DFT results

formula	symmetry	case	method	remark	result
α-Al2O3	R-3c	Ca on Al's site, net spin 1 μB at charge 0 and 0 μB at charge -1	HISS	this method missed its lab check	trap level Et − Ev (0/-1) 1.40 eV; trap depth Ec − Et (0/-1) 8.05 eV
an isolated pair of neutral Te and Cs atoms	-	lowest electronic state found, spin-unrestricted	scalar-relativistic r2SCAN	spin-contaminated, so the true ground state's may differ	number of unpaired electrons (nα − nβ) at r = 0.6 Å 1; number of unpaired electrons (nα − nβ) at r = 0.9 Å 1
dissociation of adsorbed NH₂NH into adsorbed NHNH and H on Mo(321)	-	-	harmonic transition-state theory on rev-vdW-DF2	this method missed its lab check on barriers	log₁₀ of the forward rate constant kf (s⁻¹) at 200 °C 6.8; log₁₀ of the forward rate constant kf (s⁻¹) at 300 °C 8.0; log₁₀ of the forward rate constant kf (s⁻¹) at 400 °C 8.8; log10 kb (s⁻¹ per site, unit coverages) at 300 °C -0.3
the gas-phase dissociative electron attachment e⁻ + Cd(OH) → Cd + OH⁻	-	-	r2SCAN-D4//ωB97X-D3(BJ)	not checked against measurements	thermochemical threshold at 0 K -0.11 eV
gaseous CH2Ph⁻	-	singlet, anion of: benzyl radical	ωB97X-D3(BJ)	-	zero-point energy EZP 3.086 eV
amorphous InGaZnO₄ with a low mass density of 5.24 g cm⁻³	-	O atom (neighbours Zn at 1.93 Å (which has 4 O), In at 2.10 Å (6 O), Zn at 2.11 Å (5 O), In at 2.16 Å (5 O)), defect-free, quenched sample 2, 1 eV broadening, energy scale calibrated to ZnO's measured peak	r2SCAN with a full core hole	such values missed their lab check; a learned potential made the glass	O K-edge absorption onset at a cross section of 0.25 Mb 531.89 eV; centroid energy of the O K-edge absorption spectrum between 528 and 548 eV 538.45 eV; photon energy of the 1st of 3 absorption maxima at the oxygen K edge 534.0 eV; energy of the 2nd of 3 maxima in the oxygen K-edge X-ray absorption spectrum 537.8 eV; E_peak (O K-edge absorption, peak 3 of 3) 540.3 eV
ZnO:I (P63mc, [I] = 2.6×10²¹ cm⁻³, 6.25% of O sites)	-	periodic array of neutral dopants, at the undoped r2SCAN lattice, no spin-orbit coupling	HSE06 on r2SCAN geometries	not checked against measurements	EF relative to the CB edge (undoped host, rigid bands, equal number of added electrons) 1.760 eV; density of states at EF with the host bands unperturbed and EF shifted to give the same electron concentration 3.1e+21 per eV per cm³
SbO + O⁺ + 2e⁻ channel in the electron ionization of gas-phase SbO₂	-	-	CCSD(T)//ωB97X-D3(BJ)	not checked against measurements	thermochemical threshold at 0 K 16.49 eV